Simulation summary

Compound, Symmetry, Method, Remark, Result
C10H10CoN4O4, "P21/c, #14", r2SCAN+rVV10, -, hole mass along the b-axis 12 mₑ
BaLaCuCoO5, P4mm, r2SCAN+U, -, calculated minimum direct band gap 1.07 eV
potassium gadolinium double tungstate (KGdW2O8), "C2/c, #15", r2SCAN shifted to the HSE06 gap, -, optical absorption edge at 1 μm⁻¹ (direct transitions only) 5.32 eV; calculated offset of the absorption onset above the band gap 0.10 eV; optical absorption edge at 10 μm⁻¹ (direct transitions only) 5.46 eV; α_direct at λ = 589 nm 0.00 per μm; maximum theoretical PV efficiency for a 0.5-micrometer-thick absorber (direct absorption only) 0.0 %
Br5InMnSr, "C2/c, #15", r2SCAN+U+rVV10, -, number of 3d electrons per manganese atom in filled states 5.2; occupied Mn 3d band center relative to the valence band maximum -3.38 eV; number of 5s electrons per indium atom in filled states 2.0; occupied In 5s band center relative to the valence band maximum -1.98 eV; number of 5p electrons per indium atom in filled states 0.8; number of 4p electrons per bromine atom in filled states 5.6
rutile-type calcium dibromide, -, r2SCAN+rVV10, -, principal EFG component V_zz at the Ca site -0.52 ×10²¹ V/m²; EFG asymmetry parameter η at the Ca site 0.50; magnitude of e²qQ/h at the Ca site 0.508 MHz; highest NQR transition frequency for Ca 0.106 MHz; principal EFG component V_zz at the Br site -10.7 ×10²¹ V/m²; EFG asymmetry parameter η at the Br site 0.48
Mn4NbW, "F-43m, #216", DFT (r2SCAN), -, "plasma frequency 1.64 eV; v_F,rms 1.06 ×10⁵ m/s; electrical resistivity times electron MFP 21.0 ×10⁻¹⁶ Ω m²"
GeSc4SeTe2, "P2/m, #10", DFT (r2SCAN), -, elastic stiffness C11 133 GPa; elastic stiffness C12 37.6 GPa; elastic stiffness C13 48.2 GPa; elastic stiffness C22 136 GPa; elastic stiffness C23 50.1 GPa; elastic stiffness C33 125 GPa
CLa6S2Se3, "C2/m, #12", r2SCAN+rVV10, -, principal EFG component V_zz at the C site 0.12 ×10²¹ V/m²; EFG asymmetry parameter η at the C site 0.70; principal EFG component V_zz at the S site -0.18 ×10²¹ V/m²; EFG asymmetry parameter η at the S site 0.51; magnitude of e²qQ/h at the S site 0.304 MHz; highest NQR transition frequency for S 0.158 MHz
CaLaRhGe2, C2/m, DFT (r2SCAN), -, number of 4s electrons per germanium atom in filled states 1.4; occupied Ge 4s band centre relative to E_F -8.41 eV; number of 4p electrons per germanium atom in filled states 3.2; occupied Ge 4p band centre relative to E_F -2.29 eV
PuPt2, Fd-3m, DFT (r2SCAN), -, imaginary dielectric function ε_2 (interband only) at 0.5 eV 70; imaginary dielectric function ε_2 (interband only) at 0.75 eV 55; imaginary dielectric function ε_2 (interband only) at 1 eV 49; imaginary dielectric function ε_2 (interband only) at 1.25 eV 38; imaginary dielectric function ε_2 (interband only) at 1.5 eV 26; imaginary dielectric function ε_2 (interband only) at 2 eV 23
Fe3Si4Zr2, "Cmce, #64", DFT (r2SCAN), -, ⟨q_Bader⟩(Zr) 1.53 e; ⟨q_Bader⟩(Fe) -0.36 e; ⟨q_Bader⟩(Si) -0.50 e
Cu2Ho2O5, "Pna21, #33", DFT (r2SCAN), 4f levels left out, distance to the convex hull 31 meV per atom; volumetric mass density 7.69 g/cm3; total moment (4f moments not included) 0.00 μB per formula unit
SrRh2Cu, R3m, DFT (r2SCAN), -, Sr 4d contribution to N(E_F) in states per eV per Sr atom 0.13; Rh 4d contribution to N(E_F) in states per eV per Rh atom 1.16; Cu 3d contribution to N(E_F) in states per eV per Cu atom 0.22
Ge2La3Pd4, "C2/m, #12", DFT (r2SCAN), -, bulk elastic modulus 89 GPa
In8Y, "I4/mmm, #139", DFT (r2SCAN), elastically unstable, volumetric mass density 7.24 g/cm3
(H3O)TcO4, P1, r2SCAN+rVV10, -, nearest-neighbour O–H distance 1.01 angstrom; nearest-neighbour Tc–O distance 1.68 angstrom